DFT results

According to PBEsol, Be2Zn2STe3 (space group Pmm2) (at 1.5 gigapascals) has an E_onset (α = 10 μm⁻¹) of 2.870 eV, an optical reflectivity at a wavelength of 589 nm of 28.08 %, a refractive index at 589 nm of 3.253, an extinction coefficient at 589 nm of 0.070, a refractive index at 193 nm of 1.674 and an extinction coefficient at 193 nm of 2.711. At the PBEsol level, BaYbCu2Se2F2 (space group P4mm) (remark: doubtful: the pseudopotential, basis or grid may have caused an error) shows an E_onset (α = 10 μm⁻¹) of 2.766 eV. According to HLE16, RbICl6 (space group R-3m) has an E_onset (α = 10 μm⁻¹) of 2.279 eV, an optical reflectivity at a wavelength of 589 nm of 25.50 %, a refractive index at 589 nm of 3.039, an extinction coefficient at 589 nm of 0.052, a refractive index at 193 nm of 0.908 and an extinction coefficient at 193 nm of 0.000. According to MN12-L, strontium tantalum oxide (SrTa2O6) (space group P4/mmm) (biaxial ε∥ = +2%, (001) plane) has an E_onset (α = 10 μm⁻¹) of 4.068 eV, an optical reflectivity at a wavelength of 589 nm of 14.07 %, a refractive index at 589 nm of 2.201, an extinction coefficient at 589 nm of 0.000, a refractive index at 193 nm of 2.251 and an extinction coefficient at 193 nm of 1.484.